DFT results

At the r2SCAN+rVV10 level, NiCdPd₁₀ (C2/m, No. 12) (remark: doubtful: it includes the strain energy of another functional's geometry) shows a mixing enthalpy with respect to C2/m Pd₅Ni and C2/m Pd₅Cd of 2.740 meV atom⁻¹.